DFT results

* Ta2WMo2 [C2/m], +1.5% biaxial strain in the (001) plane: PBEsol volume 16.4 Å³/atom
* ordered In$_{0.75}$Ga$_{0.25}$Sb [#8]: PET-OMat-S (machine-learned potential) volume 34.9 Å³/atom
* BiSbTe$_{3}$ [#160], at a pressure of 2 GPa: PET-MAD-S 1.6 (machine-learned potential) volume 31.2 Å³/atom
* Na4CuPdF8 [P-1], +0.8% biaxial strain in the (100) plane: PBEsol volume 12.9 Å³/atom